Computed values

r2SCAN+rVV10 gives the reaction Si-C + NH3 → Si-NH2 + H-C of one molecule with one Si-C bond in organosilicate glass (SiCOH) with CH2 as a quarter of its bridges (modelled as Si32C16O48H32) (at one 1.84 Å bond picked for a low product, with the attacked Si bonded to 3 O and 1 C, and the leaving C to 2 H and 2 Si at angles of 106°, 111° and 117° to the bond) (remark: this method missed its lab check on reaction energies; the glass is a bond-switching model) a Gibbs free energy of reaction at 25 °C with each gas at 1 bar of -0.17 eV, a Gibbs free energy of reaction at 400 °C with each gas at 1 bar of 0.37 eV and a Gibbs free energy of reaction at 900 °C with each gas at 1 bar of 1.04 eV.
PBEsol on r2SCAN geometries predicts that titanium on the tungsten sublattice at the γus configuration for (110) slip by 1/2[1-11] in tungsten (W) [Im-3m] (remark: not checked against measurements) has a ΔE_seg (site adjacent to the fault plane, nearest position, negative = segregation favored) of 0.054 eV.